DFT results

crystal  space group  system  method  remark  result
FeIr4P3Y2  P-4m2, #115  Cr-on-Fe substitution (Cr_Fe), 1 out of 4  PBEsol  doubtful  density of states within about 0.4 eV of the Fermi level 0.386 states/eV per atom; spin polarisation near the Fermi level -3.25 %; net spin moment of the cell 4.981 μB; largest spin moment on one atom 2.218 μB
Tl2WCl4Br2  C2/m  neutral Tl vacancy, 36-atom cell  r²SCAN  -  density of states within about 0.4 eV of the Fermi level 0.806 states/eV per atom
Pd5Te  Cmmm, #65  neutral Pd vacancy (V_Pd) (site 1 of 3), 36-atom host supercell  HSE06  -  density of states within about 0.4 eV of the Fermi level 0.465 states/eV per atom
S7SeSnW3  P3m1, #156  -  HISS  -  density of states within about 0.4 eV of the Fermi level 0.018 states/eV per atom
Ti4N5  I4/m  V substituting for Ti, 1 in 16  r²SCAN  -  density of states within about 0.4 eV of the Fermi level 0.256 states/eV per atom
LaPdGa  P-6m2  Pt substituting for Pd, 5.56% Pt  HSE06  -  density of states within about 0.4 eV of the Fermi level 0.622 states/eV per atom
ordered ZrCuGe0.5Si0.5As  P-4m2, #115  neutral As on the Cu site (As_Cu) (site 2 of 2), 32-atom host supercell  SOGGA11  -  density of states within about 0.4 eV of the Fermi level 0.277 states/eV per atom
Ta3MoC2  P3m1  neutral Ta vacancy (site 2 of 3), 24-atom cell  MS0  -  density of states within about 0.4 eV of the Fermi level 0.444 states/eV per atom
δ-Al3Pd2  -  Pb-on-Al substitution (Pb_Al) (11-fold site), 1 out of 27  OFR2  -  density of states within about 0.4 eV of the Fermi level 0.239 states/eV per atom
LaO6SrTi2  Pmn21, #31  -  r²SCAN+SOC  -  density of states within about 0.4 eV of the Fermi level 0.295 states/eV per atom
Ca6NSSn2  Fm-3m, #225  Sr-on-Ca substitution (Sr_Ca), 1 out of 18  r²SCAN  -  density of states within about 0.4 eV of the Fermi level 0.490 states/eV per atom
Nb3CN2  P-6m2  O substituting for N (site 2 of 3), 1 in 16  r²SCAN  -  density of states within about 0.4 eV of the Fermi level 0.355 states/eV per atom
NiCu3  C2/m  neutral Cu vacancy (site 1 of 3), 32-atom cell  HSE06  -  density of states within about 0.4 eV of the Fermi level 0.245 states/eV per atom
C15 Laves phase TaV2  -  Li-on-vanadium substitution (Li_V), 1 out of 16  PBEsol  -  density of states within about 0.4 eV of the Fermi level 1.067 states/eV per atom
LaMg4Sr  F-43m, #216  neutral Mg self-interstitial (Mg_i), 24-atom host supercell  r²SCAN  -  density of states within about 0.4 eV of the Fermi level 0.725 states/eV per atom
rock-salt ScS  Fm-3m  As substituting for Sc, 1 in 16  PBEsol  -  density of states within about 0.4 eV of the Fermi level 0.609 states/eV per atom